Simulation summary

## rhombohedral SrMgPtAg [R3m]
r2SCAN results
density of electronic states at ε<sub>F</sub>: 0.32 per eV per atom

## Ta5Nb4Mo [P4/mmm]
r2SCAN results
density of electronic states at ε<sub>F</sub>: 1.25 per eV per atom

## hexagonal Sc<sub>10</sub>In<sub>3</sub>Sb<sub>3</sub> [P-62m]
r2SCAN results
density of electronic states at ε<sub>F</sub>: 0.51 per eV per atom

## Y4NiSn8 [Pmm2]
r2SCAN results
density of electronic states at ε<sub>F</sub>: 0.33 per eV per atom